Simulation summary

Within PBEsol on HSE06 geometries, B substituting for Si adjacent to interstitial H in 4H-silicon carbide (4H polytype, charge -1, spin 1/2, on the hexagonal site of Si, about C3v symmetry, nucleus: H with 1 C at 1.09 Å, part of the defect, 1.71 Å from the atom with the most spin) is found to have an A$_{iso}$(¹H) of -5.13 MHz, a ¹H anisotropic hyperfine constant b (A∥ = a + 2b) of 8.26 MHz and a spin-up minus spin-down electron count in the atom's Voronoi cell of 0.027 electrons.
Within PBEsol on HSE06 geometries, interstitial H in HZO [Pc] (polar orthorhombic phase, Hf and Zr in alternate (001) planes, charge 0, spin 1/2, about C1 symmetry, nucleus: H with 1 O at 1.01 Å, 2 Hf at 2.41 to 2.43 Å and 1 Zr at 2.56 Å, part of the defect, 2.56 Å from the atom with the most spin) (remark: this charge is never the stable one) is found to have an A$_{iso}$(¹H) of 28.9 MHz, a ¹H anisotropic hyperfine constant b (A∥ = a + 2b) of 14.7 MHz and a spin-up minus spin-down electron count in the atom's Voronoi cell of 0.185 electrons.
Within PBEsol on HSE06 geometries, a missing O atom adjacent to interstitial H in monoclinic hafnia [P2$_1$/c] (charge -2, spin 1/2, on the O site with 4 Hf at a mean 2.20 Å, about C1 symmetry, nucleus: H with 3 Hf at 1.96 to 2.49 Å and 1 O at 2.21 Å, part of the defect, 3.56 Å from the atom with the most spin) is found to have an A$_{iso}$(¹H) of 0.90 MHz, a ¹H anisotropic hyperfine constant b (A∥ = a + 2b) of 1.86 MHz and a spin-up minus spin-down electron count in the atom's Voronoi cell of 0.014 electrons.